Calculated properties

When an O vacancy (charge +1; the missing O was bonded to 1 In and 3 Zn; nearest metals Zn at 1.9 Å, Zn at 2.1 Å, In at 2.1 Å, Zn at 2.5 Å and Ga at 3.3 Å) in amorphous InGaZnO4 (a-InGaZnO4) is calculated with HSE06 (remark: not checked against measurements; a learned potential made the glass; it may ionize in a larger cell), the energy with respect to the mean of the two adjacent charge states (positive means this state is never stable) is 0.29 eV. When an O vacancy (charge +1; the missing O was bonded to 1 In, 1 Ga and 1 Zn; nearest metals Ga at 1.6 Å, In at 2.0 Å, Zn at 2.4 Å, Zn at 3.2 Å and Zn at 3.3 Å) in a-In–Ga–Zn–O with cation ratio In:Ga:Zn = 1:1:2 is calculated with HSE06 (remark: not checked against measurements; a learned potential made the glass), the energy with respect to the mean of the two adjacent charge states (positive means this state is never stable) is 0.33 eV. We ran HSE06 on an O vacancy (charge +1; the missing O was bonded to 3 Ga; nearest metals Ga at 1.9 Å, Ga at 2.3 Å, Ga at 2.9 Å, Ga at 3.2 Å and Ga at 3.5 Å) in amorphous Ga2O3 (a-Ga2O3) (remark: not checked against measurements; a learned potential made the glass) and found that its energy with respect to the mean of the two adjacent charge states (positive means this state is never stable) is 0.35 eV. We ran HSE06 on an O vacancy (charge +1; the missing O was bonded to 2 In and 1 Ga; nearest metals In at 2.3 Å, In at 2.4 Å, Ga at 2.9 Å, In at 3.0 Å and Zn at 3.4 Å) in a-In–Ga–Zn–O with cation ratio In:Ga:Zn = 2:3:1 (remark: not checked against measurements; a learned potential made the glass; it may ionize in a larger cell) and found that its energy with respect to the mean of the two adjacent charge states (positive means this state is never stable) is 0.10 eV. We ran HSE06 on an O vacancy holding one H (charge 0; as H on metal; the missing O was bonded to 2 Ga and 1 Zn; nearest metals Ga at 1.7 Å, Ga at 2.1 Å, Zn at 2.2 Å, Ga at 3.1 Å and Ga at 3.3 Å) in gallium zinc oxide (amorphous, 2 Ga per 1 Zn) (remark: not checked against measurements; a learned potential made the glass; it may ionize in a larger cell) and found that its energy with respect to the mean of the two adjacent charge states (positive means this state is never stable) is 0.54 eV. When an O vacancy holding one H (charge 0; as H on metal; the missing O was bonded to 3 Ga; nearest metals Ga at 1.7 Å, Ga at 2.2 Å, Ga at 2.3 Å, Zn at 3.2 Å and Ga at 3.5 Å) in gallium zinc oxide (amorphous, 5 Ga per 1 Zn) is calculated with HSE06 (remark: not checked against measurements; a learned potential made the glass), the energy with respect to the mean of the two adjacent charge states (positive means this state is never stable) is 0.51 eV. We ran HSE06 on an O vacancy (charge +1; the missing O was bonded to 3 Ga; nearest metals Ga at 1.8 Å, Ga at 1.8 Å, Ga at 2.1 Å, Ga at 3.6 Å and Ga at 3.7 Å) in indium gallium oxide (amorphous, 1 In per 5 Ga) (remark: not checked against measurements; a learned potential made the glass) and found that its energy with respect to the mean of the two adjacent charge states (positive means this state is never stable) is 1.04 eV. When an O vacancy (charge +1; the missing O was bonded to 3 In; nearest metals In at 2.0 Å, In at 2.0 Å, In at 2.2 Å, Zn at 3.2 Å and Zn at 3.2 Å) in indium zinc oxide (amorphous, 1 In per 5 Zn) is calculated with HSE06 (remark: not checked against measurements; a learned potential made the glass; it may ionize in a larger cell), the energy with respect to the mean of the two adjacent charge states (positive means this state is never stable) is 0.61 eV. When an O vacancy (charge +1; the missing O was bonded to 1 In, 1 Ga and 2 Zn; nearest metals Zn at 2.1 Å, Zn at 2.1 Å, In at 2.5 Å, Ga at 2.9 Å and Ga at 3.2 Å) in a-In–Ga–Zn–O with cation ratio In:Ga:Zn = 3:1:2 is calculated with HSE06 (remark: not checked against measurements; a learned potential made the glass; it may ionize in a larger cell), the energy with respect to the mean of the two adjacent charge states (positive means this state is never stable) is 0.18 eV.